Calculated properties

compound	case	functional	remark	out-of-plane IR intensity per cell [km/mol]
α-cristobalite SiO2(101) surface with 4.9 single silanol groups per nm²	band of the O-H stretch of hydrogen-bonded OH bonded to Hf and Si (one mode per cell) at the reacting site before the step O-HfCl3* + tBuOH → O-HfCl2(OtBu)* + HCl (earlier: HfCl4 binds at O-H and loses Cl as HCl), slab model with a cell area of 1.6 nm²	r²SCAN+rVV10	not checked against measurements	0.4